Ag12InAl11Se12S12 (P1) | r2SCANh | calculated band gap: 2.59 eV
Hf7O56P16Rh (P1, No. 1) | hybrid DFT (HSE06) | calculated band gap: 1.80 eV
As8In7RhS32 (I-4, No. 82) | hybrid DFT (HSE06) | calculated band gap: 1.67 eV
Cl4SbTl (P21/c, No. 14) | hybrid DFT (HSE06) | calculated band gap: 4.18 eV
Cd3MgO4 (P-43m, No. 215), start: r²SCAN | GW (G0W0@r2SCAN) | calculated band gap: 1.96 eV
AgAlHg2Se4 (I-42m, No. 121) | hybrid DFT (HSE06) | calculated band gap: 0.95 eV
Dy2S2Te (Immm, No. 71) | hybrid DFT (HSE06) (remark: 4f levels left out) | calculated band gap: 2.54 eV
15R-zinc monosulfide (R3m, No. 160) | hybrid DFT (HSE06) | calculated band gap: 3.48 eV [measured: ZnS (cubic, F-43m): band gap 3.8 eV (single crystal)]
Cd2GaLiS4 (I-42m, No. 121) | DD-r2SCANH with spin-orbit coupling | calculated band gap: 3.74 eV
PbPdY (F-43m, No. 216) | DFT (r2SCAN) | calculated band gap: 0.00 eV
Ti10O13 (C2/m) | DFT (PBEsol) | calculated band gap: 0.00 eV
As3KSi3 (Pbam, No. 55) | hybrid DFT (HSE06) | calculated band gap: 2.02 eV
NaSmO2 (R-3m) | hybrid DFT (HSE06) (remark: 4f levels left out) | calculated band gap: 5.68 eV
Bi3S6Sb (P21/m, No. 11) | hybrid DFT (HSE06) | calculated band gap: 2.06 eV
Ca11In9Pt4 (Cmmm, No. 65) | DFT (r2SCAN) | calculated band gap: 0.00 eV
Sr2Ge (Pnma) | HSE06+D3 | calculated band gap: 0.70 eV